DFT results

| Compound | Case | Theory | Remark | Transition level below conduction band (0/-1) [eV] | Transition level below conduction band (-1/-2) [eV] | Transition level above valence band (0/-2) [eV] | Transition level above valence band (0/-1) [eV] | Transition level above valence band (-1/-2) [eV] |
|---|---|---|---|---|---|---|---|---|
| interstitial O in amorphous InGaZnO4 (cooled at 270 K/ps) | at a site where it rests at charge 0 as a peroxide ion, with O bonded to Zn at 2.00 Å, In at 2.09 Å, and O bonded to In at 2.12 Å, Zn at 2.27 Å, Zn at 2.32 Å | HSE06 (relaxed in HSE06) | a learned potential made the glass; not checked against measurements, and a related check on crystals missed; one site in one model; includes a lasting rearrangement of the glass | 1.45 | 0.82 | 1.20 | 0.89 | 1.52 |